Simulation summary

[r2SCAN+rVV10] clean GaAs(110), strained by +3.0% in its plane, reaction PH3(g) → PH2* + H* (dissociative adsorption; PH2 goes to the Ga atom and H to the As atom) at two bonded surface atoms (bare Ga and bare As), 1.44 nm² cell: Bader charge of the reacting As atom at the transition state = -0.61 e, Bader charge of the reacting Ga atom at the transition state = 0.75 e, Bader charge of the reacting P atom at the transition state = 0.82 e, Bader charge of the reacting H atom at the transition state = 0.02 e